With PET-OMat-S (machine-learned potential), we obtain for Mo5Ta (Cmmm, No. 65) a V/N of 16.1 Å³ per atom.
Calculations on Li4NaNBr2 (R-3m, No. 166) with r2SCAN yield a V/N of 16.5 Å³ per atom.